With r2SCAN+SOC, we obtain for the (001) surface of Pd3AgZn (C2/m) (14.1 Å film) an average DOS within approximately ±0.2 eV of the Fermi level of 0.370 states/eV per atom. Calculations on neutral Cs_i in Cs2SrPb2Se4 (No. 12) (supercell size: 27 atoms, reference: pure elements) with SCAN+rVV10 (remark: doubtful: it includes the strain energy of another functional's geometry) yield an E_f of 0.24 eV. With DFT-HSE06, we obtain for the (101) facet of La2SbO2 (No. 139) (3.8 Å slab) (remark: doubtful: it includes the strain energy of another functional's geometry) a surface energy σ of 0.73 J m⁻². With EAM (force field), we obtain for the (110) facet of Au5Cu2 (No. 15) (8.9 Å slab) a surface energy σ of 1.54 J m⁻². With DFT-r2SCAN, we obtain for the (100) facet of Sr2NiO3Cl (No. 129) (5.7 Å slab) an electron work function of 4.45 eV. With r2SCAN+SOC, we obtain for Si substituting for Ge in Sc4Rh7Ge6 (Im-3m) (1 in 12) an average DOS within approximately ±0.4 eV of the Fermi level of 0.410 states/eV per atom. With DFT (LDA), we obtain for Lu2S2Te (No. 71) (remark: doubtful: it includes the strain energy of another functional's geometry) a heat of formation of -1.84 eV/atom. Calculations on Cu substituting for Sn in ilmenite CdSnO3 (R-3) (1 in 8) with mBEEF yield a net spin magnetic moment per cell of 1 Bohr magnetons and a highest spin moment of any atom of 0.575 Bohr magnetons. Calculations on YPd2Si (No. 194) with PET-MAD-S 1.6 (machine-learned potential) yield a V/N of 18.0 Å³/atom. Calculations on MgPbS2 (No. 12) with PET-OMat-S (machine-learned potential) (remark: without LO-TO splitting) yield a maximum zone-center phonon frequency (no LO-TO splitting) of 265 cm^-1. Calculations on Ga substituting for Ti in ZrTiTe4 (P2/m) (1 in 4) with DFT-HSE06 (remark: doubtful: it includes the strain energy of another functional's geometry) yield a substitution energy E_sub of 2.55 eV. Calculations on the (11-20) surface of KTaO3 (R-3) (5.4 Å film) with DFT-HSE06 yield a mean nearest-neighbour (NN) spacing of 2.006 angstrom, a distance between the top and bottom atomic planes of the slab of 4.781 angstrom and a minimum distance between any two atoms of 1.770 angstrom. With DFT (LDA), we obtain for Fe_Mn in CdMnBr4 (No. 166) (1-in-4 replacement) a net spin magnetic moment per cell of 19 Bohr magnetons and a highest spin moment of any atom of 4.327 Bohr magnetons. Calculations on Cs2CdSnTe4 (No. 121) with DFT-HSE06 yield a V/N of 41.0 Å³/atom. Calculations on GeBi4Se7 (No. 164) with N12 yield a computed widest band gap in the vicinity of the Fermi level of 0.457 eV and a computed highest occupied to lowest unoccupied eigenvalue gap of 0.457 eV. With DFT-r2SCAN, we obtain for the (100) facet of ordered In0.8Al0.2P0.2Sb0.8 (No. 44) (4.4 Å slab) an ionization potential of 5.23 eV. Calculations on Pb_In (site 7 of 7) in In7P2As4Sb (No. 8) (1-in-21 replacement) with DFT-r2SCAN yield a computed highest occupied to lowest unoccupied eigenvalue gap of 0.000 eV. With DFT-HSE06, we obtain for a (100) slab of RuRh8 (t_film ≈ 8 Å, surface ∥ parent {110}_cubic, outermost Rh → Co) a net magnetic moment μ of 1.09 μB/atom. With GAM, we obtain for the (0001) facet of La2Pd6B (No. 164) (10.6 Å slab) an average DOS within approximately ±0.2 eV of the Fermi level of 0.343 states/eV per atom. Calculations on the (010) facet of IrPTe (No. 29) (18.2 Å slab) with SCAN+rVV10 yield an ionization potential of 5.16 eV. With DFT-r2SCAN, we obtain for the (100) facet of Sr2ZnPAs (No. 36) (6.3 Å slab) a computed minimum direct energy gap of 0.581 eV. With r2SCAN+SOC, we obtain for the (110) facet of BaY4In5 (No. 123) (8.0 Å slab) an electron work function of 3.54 eV. With PET-MAD-S 1.6 (machine-learned potential), we obtain for Hf4TiN4 (No. 87) a V/N of 12.4 Å³/atom. Calculations on the (100) facet of PtNi2 (No. 12) (7.7 Å slab) with DFT-r2SCAN yield a net magnetic moment μ of 0.77 μB/atom. Calculations on TaWCr2 (No. 225) with DFT-HSE06 (remark: doubtful: it includes the strain energy of another functional's geometry) yield a heat of formation of 0.43 eV/atom. With DFT-r2SCAN, we obtain for Cd4FeOTe2Se2 (C2) a V/N of 26.8 Å³/atom. With r2SCAN+rVV10, we obtain for the (110) facet of Pd2NiAu (No. 123) (7.9 Å slab) (remark: doubtful: it includes the strain energy of another functional's geometry) a surface energy σ of 1.91 J m⁻². Calculations on the (100) facet of WMo2Al8 (No. 12) (4.5 Å slab) with DFT-r2SCAN yield an average DOS within approximately ±0.2 eV of the Fermi level of 0.471 states/eV per atom. Calculations on the (10-10) facet of La2Cu3Al (No. 194) (14.4 Å slab) with r2SCAN+SOC yield an average DOS within approximately ±0.2 eV of the Fermi level of 0.518 states/eV per atom. With DFT-HSE06, we obtain for neutral Ni_i in Ni2AuInSb (No. 156) (supercell of 45 atoms) an average DOS within approximately ±0.4 eV of the Fermi level of 0.321 states/eV per atom. Calculations on the (010) facet of Ti3VC2N2 (No. 12) (7.5 Å slab) with mBEEF (remark: doubtful: it includes the strain energy of another functional's geometry) yield a surface energy σ of 2.92 J m⁻². With DFT-PBEsol, we obtain for Ba3CaRh2O9 (No. 164) (remark: doubtful) an average DOS within approximately ±0.4 eV of the Fermi level of 0.484 states/eV per atom.